DFT results

When tetragonal K₅PtO₂Te in P4/mmm, no. 123 is calculated with r2SCAN+rVV10, the mean atomic volume is 28.8 Å3/atom.
When monoclinic RbTlCdI₄ in P2₁/m, no. 11 is calculated with r2SCAN+rVV10, the EFG V_zz (Cd) is 2.96 ×10²¹ V/m² and the asymmetry parameter of the electric field gradient at Cd is 0.60.
We ran r2SCAN+U+rVV10 on tetragonal Cs₃CoBr₅ in I4/mcm, no. 140 and found that its effective density of states in the valence band at 300 K is 4.7e+20 per cm³, its separation of the two highest valence bands in the VBM spin channel is 0.00 eV and its energy separation between the spin-up and spin-down valence-band maxima is 0.01 eV.
When orthorhombic BaAg₂GaS₄ in I222, no. 23 is calculated with DFT (r2SCAN), the absolute value of eQV_zz/h at the sulfur nucleus is 19.0 MHz and the highest S NQR frequency is 9.59 MHz.
We ran r2SCAN+U on monoclinic Li₄ScUO₆ in C2, no. 5 and found that its conduction-band effective mass is 13.00 m₀.
When Bi2Te3 in R3m is calculated with r2SCAN+rVV10, the average partial charge on bismuth by Bader partitioning is 0.78 e and the average partial charge on tellurium by Bader partitioning is -0.52 e.
We ran hybrid DFT (HSE06) on orthorhombic Ca₂Pd₂Si in Immm, no. 71 and found that its theoretical VBM–CBM gap is 0.00 eV.
We ran DFT (r2SCAN) on trigonal Nb₃GaCN in P3̄m1, no. 164 and found that its lightness in the CIE L*a*b* color space is 84, its colour parameter a* is -4, its CIE b* is 7 and its C* is 8.
When MgNiTi(PO4)3 in R3c is calculated with r2SCAN+U, the density of electronic states at ε_F is 0.093 per eV per atom.
When NaTl3Be2F8 in P-3m1 is calculated with DFT (r2SCAN), the nearest-neighbour Be–F distance is 1.52 angstrom, the nearest-neighbour Na–F distance is 2.31 angstrom and the nearest-neighbour Tl–F distance is 2.60 angstrom.
We ran DFT (r2SCAN) on RbTl2MgF5 in Immm and found that its nearest-neighbour Mg–F distance is 1.96 angstrom, its nearest-neighbour Tl–F distance is 2.74 angstrom and its nearest-neighbour Rb–F distance is 2.98 angstrom.
When monoclinic Sc₂Mg₃Pt₄ in C2/m, no. 12 is calculated with DFT (r2SCAN), the DOS at E_F with SOC is 0.28 per eV per atom and the cohesive energy including spin-orbit coupling is 4.72 eV/atom.
We ran DFT (r2SCAN) on orthorhombic SrAuIn₄ in Cmcm, no. 63 and found that its DOS at E_F with SOC is 0.28 per eV per atom.
We ran DFT (r2SCAN) on orthorhombic Mg₂Ga₆Al in Amm2, no. 38 and found that its mean atoms-in-molecules (AIM) basin volume for Mg is 6.7 Å3, its mean atoms-in-molecules (AIM) basin volume for Ga is 22.2 Å3 and its mean atoms-in-molecules (AIM) basin volume for Al is 17.3 Å3.
We ran DFT (r2SCAN) on trigonal Ba₂Mg₁₂In₇ in P3̄, no. 147 and found that its unscreened plasma frequency is 3.14 eV, its square root of the mean-square Fermi velocity is 4.66 ×10⁵ m/s, its electrical resistivity times electron MFP is 25.0 ×10⁻¹⁶ Ω m², its ω_p,min is 2.70 eV, its largest intraband plasma frequency is 3.89 eV and its ρλ along the most favorable axis is 17.1 ×10⁻¹⁶ Ω m².
We ran DFT (r2SCAN) on rhombohedral BaNiIr₂ in R3m, no. 160 (remark: metallic, and in good metals electrons carry most of the heat) and found that its K/G is 2.78, its longitudinal speed of sound is 3.77 km s⁻¹, its shear-wave speed c_s is 1.86 km s⁻¹, its mean sound velocity v_m is 2.09 km s⁻¹, its θ_D is 220 K and its minimum lattice thermal conductivity is 0.52 W m-1 K-1.
We ran DFT (r2SCAN) on Sr4Pd3P in Pmm2 and found that its occupation n_4d per Pd atom is 9.6, its E_F-referenced center of mass of the occupied Pd 4d partial DOS is -2.69 eV, its occupation n_3p per P atom is 4.5 and its E_F-referenced center of mass of the occupied P 3p partial DOS is -2.77 eV.
We ran r2SCAN+rVV10 on rhombohedral KCd₄Sb₃ in R3̄m, no. 166 and found that its unscreened plasma frequency is 0.52 eV, its square root of the mean-square Fermi velocity is 3.60 ×10⁵ m/s, its electrical resistivity times electron MFP is 807 ×10⁻¹⁶ Ω m², its ω_p,min is 0.17 eV, its largest intraband plasma frequency is 0.63 eV and its ρλ along the most favorable axis is 586 ×10⁻¹⁶ Ω m².
When orthorhombic Sr₃Zn₃Ga₈ in Immm, no. 71 is calculated with DFT (r2SCAN), the unscreened Drude ħω_p is 4.00 eV, the smallest eigenvalue of the unscreened plasma frequency tensor is 3.01 eV, the lowest volume plasmon energy E_p is 12.89 eV, the −ε′/ε″ (633 nm) is 0.11, the total solar absorptance of an opaque surface is 35 % and the daylight transmittance of a 10 nm film is 15 %.
We ran DFT (r2SCAN) on orthorhombic CaCuAl₂ in Cmcm, no. 63 and found that its stiffness matrix element C11 is 142 GPa, its stiffness matrix element C12 is 35.4 GPa, its stiffness matrix element C13 is 52.1 GPa, its stiffness matrix element C22 is 82.0 GPa, its stiffness matrix element C23 is 13.6 GPa and its stiffness matrix element C33 is 128 GPa.
We ran r2SCAN+rVV10 on monoclinic CsAg₂CuS₂ in C2/m, no. 12 and found that its conduction-band effective mass is 0.55 m₀.
When monoclinic LaAgSi₂ in P2₁/m, no. 11 is calculated with DFT (r2SCAN), the ρλ product along the least favorable axis is 59.5 ×10⁻¹⁶ Ω m².
When tetragonal NaNpS₂ in I4₁/amd, no. 141 is calculated with r2SCAN shifted to the HSE06 gap, the theoretical energy difference ΔE (absorption onset minus band gap) is 0.15 eV, the E_onset (direct absorption, α = 10/μm) is 1.56 eV, the α_direct at λ = 589 nm is 17 per μm and the theoretical maximum power conversion efficiency of a 0.5 μm thick solar cell from direct absorption is 28.6 %.
We ran DFT (r2SCAN) on orthorhombic V₂Co₃Ir₃ in Pmmm, no. 47 and found that its unscreened plasma frequency is 3.76 eV, its square root of the mean-square Fermi velocity is 3.90 ×10⁵ m/s, its electrical resistivity times electron MFP is 14.5 ×10⁻¹⁶ Ω m², its ω_p,min is 2.87 eV, its largest intraband plasma frequency is 4.22 eV and its ρλ along the most favorable axis is 10.9 ×10⁻¹⁶ Ω m².